## Rb2YbBr4 (I4/mmm)
r2SCAN+rVV10 results
bromine 4p band centre (filled states only, valence band top at zero): -5.19 eV

## ScAgBaSe₂S (Cmcm, no. 63)
r2SCAN results
selenium 4p band centre (filled states only, valence band top at zero): -2.31 eV
per-atom electron population of the occupied S(3p) states: 5.1
sulfur 3p band centre (filled states only, valence band top at zero): -2.95 eV

## KFr₂SbBr₆ (Fm3̄m, no. 225)
r2SCAN+rVV10 results
bromine 4p band centre (filled states only, valence band top at zero): -1.77 eV

## InAuS (P2₁/c, no. 14)
r2SCAN results
sulfur 3p band centre (filled states only, valence band top at zero): -3.13 eV

## Bi₃Al₂K₃ (Cmcm, no. 63)
r2SCAN+rVV10 results
bismuth 6p band centre (filled states only, valence band top at zero): -1.87 eV

## TlRbGe₂Br₆ (C2/c, no. 15)
r2SCAN+rVV10 results
germanium 4s band centre (filled states only, valence band top at zero): -5.78 eV
per-atom electron population of the occupied Ge(4p) states: 1.8
per-atom electron population of the occupied Br(4p) states: 5.3
bromine 4p band centre (filled states only, valence band top at zero): -1.76 eV

## ordered K₁.₅Na₀.₅TlCl₃ (C2/m, no. 12)
r2SCAN+rVV10 results
chlorine 3p band centre (filled states only, valence band top at zero): -1.59 eV

## CsTlHgCl4 (P21/m)
r2SCAN+rVV10 results
mercury 5d band centre (filled states only, valence band top at zero): -5.59 eV
per-atom electron population of the occupied Cl(3p) states: 5.6
chlorine 3p band centre (filled states only, valence band top at zero): -1.53 eV

## RbLaCdCl6 (P-31c)
r2SCAN+rVV10 results
cadmium 4d band centre (filled states only, valence band top at zero): -6.06 eV
per-atom electron population of the occupied Cl(3p) states: 5.6
chlorine 3p band centre (filled states only, valence band top at zero): -0.87 eV

## Rb2BiHBr6 (Cm)
r2SCAN+rVV10 results
hydrogen 1s band centre (filled states only, valence band top at zero): -5.51 eV
per-atom electron population of the occupied Br(4p) states: 5.5
bromine 4p band centre (filled states only, valence band top at zero): -1.49 eV

## RbPuSe4 (P4/nbm)
r2SCAN+rVV10 results
selenium 4p band centre (filled states only, valence band top at zero): -2.88 eV

## Sn₂CsCl₅ (I4/mcm, no. 140)
r2SCAN+rVV10 results
chlorine 3p band centre (filled states only, valence band top at zero): -2.12 eV